First-principles data

Ga4Al4P7As in R3m, neutral Ga vacancy (site 3 of 4), 48-atom cell by r2SCAN meta-GGA → average outward displacement of the defect's nearest neighbors -0.072 angstrom, maximum atomic displacement in the host lattice 0.110 angstrom
TaRu<sub>3</sub> in #194, neutral Ta antisite on the Ru site, 24-site supercell by r2SCAN meta-GGA → average outward displacement of the defect's nearest neighbors 0.044 angstrom, maximum atomic displacement in the host lattice 0.204 angstrom
Nb3MoRu2 in P4/mmm, neutral Nb-on-Ru antisite, 24-atom cell by r2SCAN meta-GGA → average outward displacement of the defect's nearest neighbors 0.003 angstrom, maximum atomic displacement in the host lattice 0.055 angstrom
Zr<sub>3</sub>NbC<sub>4</sub> in #65, neutral missing Zr atom (site 1 of 2), 32-site supercell by r2SCAN meta-GGA → average outward displacement of the defect's nearest neighbors 0.123 angstrom, maximum atomic displacement in the host lattice 0.124 angstrom
MgY<sub>2</sub>Pt<sub>3</sub>Ge<sub>4</sub> in #115, neutral missing Y atom, 30-site supercell by r2SCAN meta-GGA → average outward displacement of the defect's nearest neighbors -0.005 angstrom, maximum atomic displacement in the host lattice 0.110 angstrom
Pd5CuGa6 in C2/m, neutral Pd vacancy (site 2 of 3), 36-atom cell by r2SCAN meta-GGA → average outward displacement of the defect's nearest neighbors -0.108 angstrom, maximum atomic displacement in the host lattice 0.144 angstrom
FePt<sub>4</sub>Ni<sub>3</sub> in #139, neutral missing Fe atom, 32-site supercell by r2SCAN meta-GGA → average outward displacement of the defect's nearest neighbors -0.023 angstrom, maximum atomic displacement in the host lattice 0.032 angstrom
Rh5AuIn4 in P4/mmm, neutral Rh-on-Au antisite, 40-atom cell by r2SCAN meta-GGA → average outward displacement of the defect's nearest neighbors -0.054 angstrom, maximum atomic displacement in the host lattice 0.097 angstrom
CaLaPt<sub>4</sub>Sn<sub>2</sub> in #187, neutral Ca antisite on the La site, 32-site supercell by r2SCAN meta-GGA → average outward displacement of the defect's nearest neighbors -0.009 angstrom, maximum atomic displacement in the host lattice 0.094 angstrom
FeNi<sub>2</sub>GeO<sub>6</sub> in #146, neutral missing Ge atom, 40-site supercell by r2SCAN meta-GGA → average outward displacement of the defect's nearest neighbors 0.218 angstrom, maximum atomic displacement in the host lattice 0.280 angstrom
Mg<sub>5</sub>IrPt<sub>4</sub> in #123, neutral missing Ir atom, 40-site supercell by r2SCAN meta-GGA → average outward displacement of the defect's nearest neighbors -0.012 angstrom, maximum atomic displacement in the host lattice 0.038 angstrom
Hf<sub>2</sub>ZrNi<sub>4</sub>Si<sub>4</sub> in #12, neutral missing Hf atom, 33-site supercell by r2SCAN meta-GGA → average outward displacement of the defect's nearest neighbors -0.039 angstrom, maximum atomic displacement in the host lattice 0.152 angstrom